PBEsol predicts that Ti5FeSn2O (space group Cm, No. 8) has a formation energy from the elements of -0.8 eV per atom.
PET-MAD-S 1.6 (machine-learned potential) gives VMo3SSe7 (space group Pm, No. 6) (remark: doubtful: it includes the strain energy of another functional's geometry) a formation energy from the elements of -0.8 eV per atom.
r2SCAN predicts that VW3Se6Te2 (space group P-6m2, No. 187) (remark: doubtful: it includes the strain energy of another functional's geometry) has a formation energy from the elements of -0.5 eV per atom.
LDA gives MnCoTiSi2 (space group I-4m2, No. 119) a formation energy from the elements of -0.5 eV per atom.
PBEsol gives TiCo4Cu (space group F-43m, No. 216) a formation energy from the elements of -0.1 eV per atom.
HSE06 predicts that HfCo7 (space group P-6m2, No. 187) (remark: doubtful: it relaxed to a cell whose proportions differ from the given one's by over 8%) has a formation energy from the elements of -0.1 eV per atom.
HSE06 gives Ca6Tl2O (space group Fm-3m, No. 225) a formation energy from the elements of -0.9 eV per atom.
HSE06 predicts that Pb2Bi2S5 (space group P-3m1, No. 164) (P-3m1 atomic arrangement with 0% mixed pairs) (remark: doubtful: it includes the strain energy of another functional's geometry) has a formation energy from the elements of -0.2 eV per atom.